First-principles data

## H2O* → OH* + H* on Ru(10-15) at a TMM precoverage of 2.2 nm⁻², 1.35 nm² cell, tmm: trimethylenemethane
RPBE//rev-vdW-DF2 results
remark: the layer has a lower arrangement that the search missed; counts from the reactant's rearranged layer; the search may have missed a lower arrangement of the layer; any barrier to entering the layer is left out
energy of the transition state relative to the gas-phase reactant: 0.65 eV

## elementary step N2H4* → NH2NH* + H* on Cl-covered Mo(321) with 7.2 preadsorbed Cl atoms per nm², supercell area of 1.11 nm²
r²SCAN+rVV10//rev-vdW-DF2 results
remark: the same calculation in rev-vdW-DF2 missed its lab check on clean surfaces' barriers; any barrier to entering the layer is left out
energy of the transition state relative to the gas-phase reactant: -1.31 eV